Simulation summary

Calculations on a Nb_Co center in CoSi (cobalt monosilicide) [#198] with PBEsol (remark: it's magnetic in only some functionals) yield a local magnetic moment of the Nb defect atom along the cell's of 0.00 μB.